Simulation summary

We ran vdW-DF-cx on a Zn_Ti center in Ti2AlC MAX phase in P6_3/mmc (1 in 16) and found that its density of states within about 0.4 eV of the Fermi level is 0.483 states/eV per atom.

When a neutral V_Zn center (next to 4 Zn and 4 Zr) in ZrAuZn2 in F-43m (32-atom cell) is calculated with DFT (PBEsol), the density of states within about 0.4 eV of the Fermi level is 0.301 states/eV per atom.

We ran HISS on Mg2IrAl3 in R-3m and found that its density of states within about 0.4 eV of the Fermi level is 0.286 states/eV per atom.

We ran rMS-RPBEl on an Ag_Mn center in orthorhombic MnAl6 (1 in 6) and found that its density of states within about 0.4 eV of the Fermi level is 0.318 states/eV per atom.

When an Al_Fe center in ZrFe4Au in F-43m (1 in 16) is calculated with HSE06 hybrid DFT, the density of states within about 0.4 eV of the Fermi level is 0.432 states/eV per atom, the spin polarisation near the Fermi level is -22.61 %, the net spin moment of the cell is 38.86 μB and the largest spin moment on one atom is 3.089 μB.

When a Hf_Sc center in ScRhAu2 in I4/mmm (1 in 9) is calculated with DFT (PBEsol), the density of states within about 0.4 eV of the Fermi level is 0.418 states/eV per atom.

We ran optPBE-vdW on YSi in P2_1/m and found that its density of states within about 0.4 eV of the Fermi level is 0.546 states/eV per atom.

We ran mBEEF on B2 RuAl and found that its density of states within about 0.4 eV of the Fermi level is 0.724 states/eV per atom.

We ran HSE06 hybrid DFT on Pt2CuAl in P4/mmm and found that its density of states within about 0.4 eV of the Fermi level is 0.177 states/eV per atom.

We ran BEEF-vdW on orthorhombic La2CuO4 and found that its density of states within about 0.4 eV of the Fermi level is 0.149 states/eV per atom.

We ran r2SCAN meta-GGA on a neutral V_Sr center (14-fold site) in Sr5Ga5Bi in P-6m2 (33-atom cell) and found that its density of states within about 0.4 eV of the Fermi level is 0.257 states/eV per atom.

We ran r²SCAN+D3(BJ) on a neutral V_Te center in ZrPtSe2Te2 in P-3m1 (24-atom cell) and found that its density of states within about 0.4 eV of the Fermi level is 0.343 states/eV per atom.

We ran DFT (PBEsol) on a neutral V_P center (site 1 of 3) in Ca2Cu6P5 in I4/mmm (26-atom cell) and found that its density of states within about 0.4 eV of the Fermi level is 0.239 states/eV per atom.

We ran r2SCAN meta-GGA on a neutral Ca_i center in Ca3IrSn3 in P-1 (28-atom cell) and found that its density of states within about 0.4 eV of the Fermi level is 0.359 states/eV per atom.

We ran HSE06 hybrid DFT on Y2AgSn in P4/mmm and found that its density of states within about 0.4 eV of the Fermi level is 0.621 states/eV per atom, its shear modulus (Hill average) is 30.35 GPa, its Young's modulus (Hill average) is 79.07 GPa, its elastic constant C11 is 106.4 GPa, its elastic constant C12 is 37.06 GPa and its elastic constant C13 is 56.18 GPa.

We ran r²SCAN+SOC on RhHg2 in P4/mmm and found that its density of states within about 0.4 eV of the Fermi level is 0.387 states/eV per atom.